Formula; Case; Theory; Remark; Result
monoclinic zirconium oxide; complex of Zr-site Ca and Zr-site Si, charge -1, spin 1/2, about C1 symmetry; r2SCAN on HSE06 geometries; this charge is never the stable one; "net spin on all the Ca atoms 0.01 electrons; net spin on all the O atoms 1.02 electrons; net spin on all the Si atoms 0.00 electrons; net spin on all the Zr atoms -0.02 electrons"
monoclinic gallia; complex of Ga-site Ca and Ga-site Ti, charge +1, spin 1/2, on the Ga site with 6 O at a mean 2.00 Å and the Ga site with 6 O at a mean 2.00 Å, about C1 symmetry; PBEsol on HSE06 geometries; -; "net spin on all the Ca atoms 0.00 electrons; net spin on all the Ga atoms -0.01 electrons; net spin on all the O atoms 1.02 electrons; net spin on all the Ti atoms 0.00 electrons"